Computed values

the reaction CoCp(CO)2* → Co(cyclo[CCHCHCHCH])(CO)2* + H* on Si-terminated CoSi2(111) precovered with 2.0 (Cp) per nm² (1.49 nm² surface supercell) was studied in r2SCAN+rVV10//rev-vdW-DF2 (remark: the same calculation in rev-vdW-DF2 missed its lab check on clean surfaces' barriers; the layer rearranges into a higher form than its reference, and a lower one may exist; the search may have missed a lower arrangement of the layer), where its Ea from the adsorbed reactant equals 1.17 eV, its apparent activation energy relative to the gas-phase reactant equals -0.16 eV and its TS energy shift, covered minus clean surface, gas-referenced equals 0.82 eV. H at an interstitial site in amorphous In-Sb oxide (In:Sb = 5:1 at. ratio) (charge -1, hydroxyl O bonded to In at 2.06 and 2.15 Å, next O at 1.7 Å from H) was studied in r²SCAN (remark: a learned potential made the glass; this method's wavenumbers just missed their lab check), where its harmonic O-H stretching frequency equals 3180 cm⁻¹, its O–H distance equals 0.990 Å and its Bader atomic charge of H equals 0.62 e. Within rev-vdW-DF2, the surface reaction Al(CH3)3* → Al(CH3)2* + CH3* on the (110) facet of Mo precovered with 2.3 acac nm⁻² (1.75 nm² cell, acac: acetylacetonate) (remark: this method missed its lab check on clean surfaces' barriers; the layer has a lower arrangement that the search missed) is found to have an Ea from the adsorbed reactant of 0.20 eV and an apparent activation energy relative to the gas-phase reactant of -0.91 eV. An O atom (bonded to 1 In, 2 Ga and 1 Zn; 2.96 Å from the defect) at an O vacancy with one H 3.3 Å away (charge -1; as H on metal; the missing O was bonded to 2 Ga and 1 Zn; the metals nearest to the vacant site are In at 1.5 Å, Ga at 1.8 Å, Zn at 2.1 Å, In at 3.2 Å and Ga at 3.3 Å) in amorphous indium gallium zinc oxide with an atomic ratio of In:Ga:Zn = 1:2:1 was studied in HSE06 on r2SCAN geometries (remark: such values missed their lab check; a learned potential made the glass; metals trap two of the electrons, and in HSE06 such forms are almost never as stable as charge +1), where its oxygen-17 quadrupolar coupling C_Q equals 1.62 MHz. Within LAK on r2SCAN geometries, an In atom (neighbours O at 2.04, 2.04 and 2.15 Å; nearest metal Zn at 3.13 Å; 2.71 Å from the defect) with the most spin in its sphere at an O vacancy holding one H (charge 0; as H on metal; the missing O was bonded to 4 In; nearest metals In at 1.8 Å, In at 2.4 Å, In at 2.7 Å, In at 2.7 Å and Zn at 3.4 Å) in In-Zn-O in the amorphous phase (In:Zn at. ratio 5:1) (remark: a learned potential made the glass; it may ionize in a larger cell; this form is never the stable one in HSE06) is found to have a spin-up minus spin-down s-electron count in the atomic PAW sphere of 0.120 electrons, an α minus β p-electron population in the atom's PAW sphere of 0.104 electrons and a net spin of d character in the atom's projector augmented-wave sphere of -0.002 electrons. Ta at the Ga position (TaGa) in cubic GaP (lowest formation energy configuration for each q) was studied in DD-r2SCAN (remark: not checked against measurements), where its relaxation volume ΔV_rel of the 0 charge state equals 7.3 Å3, its slope of the defect formation energy versus biaxial strain in the (001) plane (tensile positive) for charge state 0 equals -48 meV/% and its strain coefficient of the formation energy for uniaxial stress along [110], tension positive, charge state q = 0 equals -23 meV/%. Within PBEsol ΔSCF on r2SCAN+rVV10 geometries, an N atom (bonded to 2 H and C, and to Ir of the surface) of intact adsorbed MeNH2 on clean Ir(111) (adsorbed at an areal density of 0.98/nm²) (remark: its lab check passed, but had no case like this) is found to have a N 1s BE (vs. EF, one-point calibration to experiment) of 399.96 eV. The reaction Sr-O + HF → Sr-F + H-O of one molecule with one Sr-O bond in SrTiO3 (amorphous) (lowest identified by screening such bonds) was studied in PBE0-D3(BJ) on r2SCAN+rVV10 geometries (remark: the same calculation in r2SCAN+rVV10 missed its lab check on reaction energies; a learned potential made the glass; the search is unsure in glasses with a metal; the attacked bond doesn't fully break), where its overall reaction energy from the free gas molecule and guest-free glass to the product (negative if downhill) equals -2.16 eV.